Calculated properties

1. tetragonal NaAgF4 [I4/mcm]: r²SCAN length of lattice vector a 5.497 Å, c-axis lattice parameter 10.46 Å, volumetric mass density 4.348 g cm⁻³, avg. NN distance r_NN 2.005 Å, Ag–neighbour distance averaged over the 4 closest atoms 1.927 Å [expt.: a = 5.54, c = 10.56 Å (KBrF4 type, X-ray powder diffraction), density 4.23 g/cm³ (KBrF4 type, powder, X-ray density)]
2. tetragonal TiNbAu [P4/nmm]: r²SCAN length of lattice vector a 3.338 Å, c-axis lattice parameter 9.276 Å, volumetric mass density 10.85 g cm⁻³, avg. NN distance r_NN 2.762 Å, shortest Nb nearest-neighbour distance 2.798 Å, maximum distance from Nb to its first-shell neighbors 3.338 Å